formula, space group, case, functional, remark, result
Rh3Sr2Zn, #166, "neutral Zn vacancy, 24-atom cell, from the pure elements", optB88-vdW, doubtful: it includes the strain energy of another functional's geometry, formation energy E_f 2.20 eV
Ag2S2Se2SiZn, #1, -, vdW-DF2, -, calculated bandgap energy 0.88 eV